Calculated properties

At the r²SCAN+rVV10 level, a bilayer of H-MoSeTe (Se-Mo-Te from the bottom) on H-MoSeTe (Te-Mo-Se from the bottom) sliding from AbA BcB to AbA CaC stacking (stacking listed bottom to top, anions in uppercase) (remark: not checked against measurements) shows an energy of a shear domain wall (Frenkel-Kontorova model) of 0.895 eV/nm, an energy of a tensile domain wall (Frenkel-Kontorova model) of 1.432 eV/nm and a width of a tensile domain wall (Frenkel-Kontorova model) of 5.94 nm.

According to rev-vdW-DF2, In₂S₃ bilayer (α-In₂Se₃ type) with the upper layer fourfold side down on the lower layer fourfold side up, sliding from AcBbA BcCaB to AcBbA CaAbC (anion sites in capitals, lowest plane first, at a biaxial strain of -2%) (remark: not checked against measurements; a layer's own planes slip at some shifts, so it may keep its form only by symmetry) has an energy of a shear domain wall (Frenkel-Kontorova model) of 0.628 eV/nm, an energy of a tensile domain wall (Frenkel-Kontorova model) of 1.168 eV/nm and a width of a tensile domain wall (Frenkel-Kontorova model) of 6.89 nm.

At the rev-vdW-DF2 level, a bilayer of α-In2Se3-type Al2Te3 (fourfold side down) on α-In2Se3-type Al2Te3 (fourfold side up) sliding from AcBbA BcCaB to AcBbA CaAbC stacking (sites lettered from the bottom, anions in capitals) (remark: not checked against measurements; sensitive to the choice of valence shells) shows an energy of a shear domain wall (Frenkel-Kontorova model) of 0.698 eV/nm, an energy of a tensile domain wall (Frenkel-Kontorova model) of 1.219 eV/nm and a width of a tensile domain wall (Frenkel-Kontorova model) of 7.06 nm.